DFT results

We ran r²SCAN+rVV10 on C₁₄H₁₀Cl₂N₂ [P2₁/c] and found that its field gradient Vzz (N) is -10.1 ×10²¹ V/m², its field gradient's asymmetry (N) is 0.11, its quadrupole coupling size (N) is 4.99 MHz, its highest NQR line (N) is 3.88 MHz, its field gradient Vzz (Cl) is 34.0 ×10²¹ V/m² and its field gradient's asymmetry (Cl) is 0.11.
We ran r2SCAN meta-GGA on Au₂MnZr₆ [P-62m] and found that its field gradient Vzz (Mn) is 3.08 ×10²¹ V/m², its field gradient's asymmetry (Mn) is 0.00, its quadrupole coupling size (Mn) is 24.6 MHz and its highest NQR line (Mn) is 7.38 MHz.